{"formula": "BPSG (Si28B6P4O75 model, Si:B:P = 14:3:2)", "case": "reaction B-O + H2O → B-OH + H-O of one molecule with one B-O bond, one typical 1.38 Å bond, attacked B coordination: 3 O, leaving O coordination: 1 B + 1 P, angle at leaving O: 142°, molecule adjacent, before reaction", "xc": "r2SCAN+rVV10", "remark": "the glass is a bond-switching model", "distance from the attacked B to the leaving O [Å]": 1.38, "distance from the attacked B to the molecule's O [Å]": 4.42, "distance from the molecule's O to the transferred H [Å]": 0.97, "distance from the leaving O to the transferred H [Å]": 4.37}